Computed values

We ran RPBE on chromium diffusion along the Σ5 (310)[001] symmetric tilt grain boundary in fcc gold (remark: the same calculation in r2SCAN missed its lab check; may depend on the cell's width) and found that its E_m of the substitutional Cr–Au vacancy pair along [001] is 0.57 eV.